First-principles data

Formula  Space group  System  Method  Remark  Result
NaLiCO3  P1  (010) surface, ending in Li over Li and O, from the bulk band edges  r2SCAN  -  electron affinity -0.03 eV
BaGeSi₃O₉  No. 188  silicon on the germanium site (SiGe)  r2SCAN with HSE06 band edges  -  zero-phonon line for electron capture in charge state +1 5.12 eV; Franck–Condon shift for electron capture at charge +1 1.29 eV; ⟨ħω⟩ (e⁻ capture, initial q = +1) 87 meV; lower limit on the Huang–Rhys factor for electron capture by a center of charge +1 14.8; classical electron capture barrier for charge state +1 2.86 eV; free-to-bound emission peak (radiative electron capture, initial q = +1) 3.84 eV
CuGaOS  P21/c  S vacancy, in the growth that favours it most  r2SCAN with HSE06 band edges  further charges may be stable  defect formation energy E^f for a mid-gap Fermi level 1.53 eV
Na₂CuH₃  No. 64  interstitial hydrogen (Hᵢ)  r2SCAN with HSE06 band edges  -  E(0/+) - E_VBM 1.74 eV; E_CBM - E(0/+) 1.91 eV; E(−/0) - E_VBM 1.82 eV; E_CBM - E(−/0) 1.82 eV
CaIn₂P₂  No. 194  oxygen substituting for phosphorus (OP)  r2SCAN with HSE06 band edges  -  emission bandwidth at room temperature for hole capture by a center of charge -2 0.30 eV
ZrHSI  R3m  -  r2SCAN+rVV10  -  ΔEf -1.21 eV/atom
K2VO2F3  Pnma  (100) surface, ending in half a plane of F over KF, from the bulk band edges  HSE06  -  electron affinity 2.38 eV
Na₂MgSi₅O₁₂  No. 13  oxygen vacancy defect (VO), site 4g at 0.32 0.02 0.62, in the growth that favours it most  r2SCAN with HSE06 band edges  -  formation energy (charge +2, Fermi level at VBM) -5.73 eV; formation energy (charge +1, Fermi level at VBM) -1.30 eV; formation energy (charge 0, Fermi level at VBM) 1.76 eV; formation energy (charge -1, Fermi level at VBM) 7.93 eV; formation energy (charge -2, Fermi level at VBM) 14.54 eV
SrZnNi(PO₄)₂ (010) surface  No. 2  Zn termination above O, O, O, P and O  r2SCAN+U  -  energy separation of unfilled surface states below the conduction-band bottom 0.70 eV; mean tensile surface stress (τ11 + τ22)/2 0.8 N/m
BaSn₂O₃ (110) surface  No. 15  O termination above 2 Sn, O and Ba₂O₂  r2SCAN  -  computed band gap at the surface 1.21 eV
ordered Sr₀.₅Ca₀.₅Se (101̄7) surface  No. 166  half a plane of Ca termination above Se  r2SCAN+rVV10  -  γ_surf 0.80 J m⁻²
Ho(TeO₃)Cl (101) surface  No. 62  O termination above Te and Cl  r2SCAN  4f levels left out  computed band gap at the surface 3.69 eV